Simulation summary

Mn7CuN2 (space group P4/mmm, #123) was studied in BEEF-vdW (remark: doubtful), where its magnetic moment per atom equals 0.58 μB per atom. RhCoHgAl (space group F-43m) (on the lattice of RhCoZnAl) was studied in PBEsol, where its magnetic moment per atom equals 0.00 μB per atom. Mn4Pd4Pt5 (space group I4/m) was studied in vdW-DF, where its magnetic moment per atom equals 1.35 μB per atom. Within PBEsol, VPd3 (space group Pm-3m) is found to have a magnetic moment per atom of 0.31 μB per atom. Within vdW-DF2, MnPt7 (space group Cmmm, #65) (under biaxial strain of +1.5% in the (001) plane) is found to have a magnetic moment per atom of 0.57 μB per atom. CdCoF5 (space group Immm, #71) (ferromagnetic configuration) was studied in PBEsol, where its magnetic moment per atom equals 0.51 μB per atom. Within TM, HfFe2Al (space group P4/mmm) (P4/mmm order with 33% unlike pairs) is found to have a magnetic moment per atom of 0.08 μB per atom. A free-standing 2D crystal of FeCl3 was studied in PBEsol (remark: not the ground state), where its magnetic moment per atom equals 1.25 μB per atom. Within HSE06, CuZn2P2O8 (space group P-1, #2) (under biaxial strain of -1.2% in the (100) plane) is found to have a magnetic moment per atom of 0.08 μB per atom. Within MS-B86bl, fcc Fe ([110] axis strained uniaxially by -0.5%) is found to have a magnetic moment per atom of 2.67 μB per atom. Experiment gives Fe (fcc, Fm-3m) a saturation moment per atom of 2.5 μB (film, metastable fcc, epitaxial, high-spin, lattice constant 3.65 A). PdF2-type NiF2 (space group Pa-3, #205) (uudd state) was studied in PBEsol, where its magnetic moment per atom equals 0.00 μB per atom. Within PBEsol, Mn3PtNi2 (space group Cmmm, #65) (remark: not the ground state) is found to have a magnetic moment per atom of 2.15 μB per atom. AlB2-type MnB2 (space group P6/mmm, #191) ([1-100]–[0001] shear strain: +1.12%) was studied in AM05, where its magnetic moment per atom equals 0.00 μB per atom. As measured, unstrained MnB2 (AlB2 type, P6/mmm) has a saturation moment per atom of 0.0833 μB (bulk magnetic measurements). Within LDA, Fe2Ni (space group P-3m1, #164) is found to have a magnetic moment per atom of 1.84 μB per atom. Within r2SCAN-L, Mn2Ga2S5 (space group P-3m1) (spins ferromagnetic) is found to have a magnetic moment per atom of 1.11 μB per atom. Within HSE06, Er2CF2 (space group P-3m1, #164) is found to have a magnetic moment per atom of 1.20 μB per atom. Within HSE06, YFe2Ge2 (space group I4/mmm) (on the lattice of YPt2Ge2) is found to have a magnetic moment per atom of 1.16 μB per atom. Within PBEsol, Co7Ag (space group P-6m2, #187) ([11-20] axis strained uniaxially by +1.2%) is found to have a magnetic moment per atom of 1.42 μB per atom. Within PBEsol, Ni2In-type Mn2Sn (ferromagnetic configuration) is found to have a magnetic moment per atom of 1.95 μB per atom. In experiments on Mn2Sn (P63/mmc), the saturation moment per atom is 0.9 μB. Within r2SCAN, PbVS3 (space group Cmc21) (spins alternating (100) planes) is found to have a magnetic moment per atom of 0.00 μB per atom. MnH2 (space group I4/mmm, #139) (P = 10 GPa) was studied in PBEsol (remark: not the ground state), where its magnetic moment per atom equals 0.00 μB per atom. Within HSE06, Li2MnZrSe4 (space group P2/m) (spins ferromagnetic) is found to have a magnetic moment per atom of 0.62 μB per atom. Mn2SSe2 (space group R-3m) was studied in r2SCAN+rVV10, where its magnetic moment per atom equals 1.60 μB per atom. Within HISS, MnFeCo4Ga2 (space group P4/mmm, #123) is found to have a magnetic moment per atom of 1.56 μB per atom.